Simulation summary

Calculations on CsTl2TaTe4 (I-42m, tetragonal) with HSE yield a computed energy band gap of 2.37 eV.
Calculations on D022 VNi3 with GGA-PBE yield a total magnetic moment per atom of 0.00 μB/atom.
Calculations on the (001) surface of YCl3 (C2/m) with r2SCAN+D4 yield an E_surf of 0.06 J m⁻².
With PySCF (B3LYP, small basis), we obtain for Me2BSMe at 450 °C a TS energy on the oxide surface of 0.59 eV, a ΔE of reaction on oxide of -0.46 eV and a log₁₀ of the exposure needed for conformal coating of the hole (Pa·s) of 6.84.
Calculations on YAuTe2 (C2/m, monoclinic) with r2SCAN+rVV10 yield a ρ of 6.90 g/cm^3 and a cohesive energy of 4.17 eV/atom.
With r²SCAN, we obtain for MgMoO3 (C2/m, monoclinic) a ΔH_f of -2.31 eV/atom.
With VASP (PBEsol with hybrid band edges), we obtain for CuGaSe2 with Li impurities at 10^19 cm⁻³, obtained under growth conditions of T = 850 °C, anion share 1 and Cu share 1 a log10 of the hole concentration in cm⁻³ of 18.38, a log₁₀(compensating charge density/cm⁻³) of 20.37 and a dopant supersaturation of -0.641 eV.
With r²SCAN, we obtain for Ni4Si3 (Immm, orthorhombic) a total magnetic moment per atom of 0.00 μB/atom.
With r2SCAN+rVV10, we obtain for Ag2S (Cmcm) a total magnetic moment per atom of 0.00 μB/atom.
With B3LYP-D3(BJ), we obtain for TMSOMe at 140 °C a TS energy on the oxide surface of 1.00 eV and a ΔE of reaction on oxide of -0.32 eV.
Calculations on 10^19.47 cm⁻³ Nb-doped WSe2 from growth at 1100 °C and anion share 0.6 with VASP (PBEsol) yield a log10 of the hole concentration in cm⁻³ of 19.30, a log₁₀ solid solubility (cm⁻³) of 21.23 and a dopant supersaturation of -0.984 eV.
With r²SCAN, we obtain for Ca3Ti2Ta2N8 (C2/m, monoclinic) an atomic volume of 12.6 Å^3/atom.
Calculations on Zr3Hg2H5 (P4/nmm) with r2SCAN+rVV10 yield an atomic volume of 12.2 Å^3/atom.
Calculations on Si: silicon with 3 Ag and 1 H added, structure bf282e with our DFT code (PBEsol) yield an energy change from the start of -1.92 eV.
Calculations on the (0001) surface of Tc2H (P-3m1) (another cut) with r2SCAN+rVV10 yield an E_surf of 2.35 J m⁻².
With r²SCAN, we obtain for SrRhGe3 (I4mm, tetragonal) a ρ of 6.75 g/cm^3, an energy relative to competing phases of -7 meV atom⁻¹, a cohesive energy of 4.38 eV/atom and a density of states at the Fermi level of 0.33 per eV per atom.
With r2SCAN+rVV10, we obtain for Li2PbCl6 (C2/m, monoclinic) a computed energy band gap of 1.51 eV.
With our DFT code (PBE-D3), we obtain for MOF-74(Mg) with 3 out of 6 Mg atoms replaced by Ni and F on the aromatic rings a BE of PH3 of 96.3 kJ/mol, a BE of CO2 of 44.2 kJ/mol, a ρ of 1.18 g/cm^3 and a largest free sphere diameter of 9.7 angstrom.
Calculations on LiCu4Cl5 (I-4, tetragonal) with HSE yield a computed energy band gap of 2.96 eV.
With r²SCAN, we obtain for WO2 (P6_3/mmc, hexagonal) a computed E_g^dir of 1.84 eV.
In experiments on PdBi (P63/mmc), the density is 11.88 g/cm³ (sobolevskite, X-ray density). Calculations on PdBi (P63/mmc) with GGA-PBE yield a ρ of 11.26 g/cm^3, an energy relative to competing phases of -61 meV atom⁻¹, a cohesive energy of 3.43 eV/atom and a density of states at the Fermi level of 0.49 per eV per atom.
With an optimally tuned hybrid (PBE-based, with a spin-orbit correction), we obtain for LaTeCl (Pmmn, orthorhombic) a computed energy difference ΔE_g between the smallest direct and fundamental band gaps using the optimally tuned (OT) hybrid of 0.19 eV.
With our DFT code (r2SCAN), we obtain for 10^19.8 cm⁻³ Be-doped GaAs from growth at 800 °C and anion share 0.55 a log10 of the hole concentration in cm⁻³ of 19.80, a log₁₀ solid solubility (cm⁻³) of 20.67 and a dopant supersaturation of -0.472 eV.
Calculations on CsAu3S2 (P-3m1) with HSE yield a computed energy band gap of 2.70 eV.